We ran r2SCAN+rVV10 on C$_{15}$H$_{10}$BF$_{2}$NO (space group P$\bar{1}$) and found that its electron mass (at 12° from [011]) is 2.0 m_e and its electron mass (at 14° from [110]) is 9.3 m_e.
We ran r2SCAN+rVV10 on Na$_{2}$TiSb$_{2}$Se$_{6}$ (space group C2/m) and found that its electron mass (along a) is 2.3 m_e, its electron mass (along b) is 2.5 m_e and its electron mass (normal to the ab plane) is 18 m_e.
When SmHoBr$_{3}$ (space group C2/m) is calculated with r2SCAN+rVV10, the electron mass (along b) is 0.99 m_e, the electron mass (along c) is 1.6 m_e and the electron mass (normal to the bc plane) is 10 m_e.
When sodium tetrathiotantalate (Na$_{3}$TaS$_{4}$) (space group Fdd2) is calculated with r2SCAN, the electron mass (along a) is 1.4 m_e, the electron mass (along b) is 1.5 m_e and the electron mass (along c) is 1.9 m_e.